amorphous SiO2 with 4.1 OH per 100 Å² of surface, WF6 adsorbed on a full inhibitor layer of bis(dimethylamino)dimethylsilane (bound by SiMe2(NMe2)2 + H* → SiC4H12N* + C2H7N; 2.1 per nm²), 1.45 nm² of surface per supercell; transition-state theory on HSE06-D3(BJ)//r2SCAN+rVV10 (remark: not checked against measurements; one patch of a glass that a learned potential made; the slab has a lower form; with estimated vibrations); log10 of the rate constant of molecular desorption in s⁻¹ (250 °C) 12.4; log10 of the rate constant of molecular desorption in s⁻¹ (400 °C) 13.1